Calculated properties

HSE06 run on Ag3AuAl4S2Te6 (space group P1) (remark: doubtful: it includes the strain energy of another functional's geometry) finished: Ag2Al2STe3–Au2Al2STe3 mixing energy (P1 endmembers as reference) = -0.002 meV atom⁻¹
HSE06 run on Al4Au3AgS2Te6 (space group No. 1) (remark: doubtful: it includes the strain energy of another functional's geometry) finished: Ag2Al2STe3–Au2Al2STe3 mixing energy (P1 endmembers as reference) = -4.559 meV atom⁻¹